{"formula": "4H-carborundum", "sg": "P63mc, #186", "case": "initial space group P63mc, form 1", "xc": "EDIP (force field)", "relative total energy (R3m phase taken as zero) [meV per atom]": 0.00}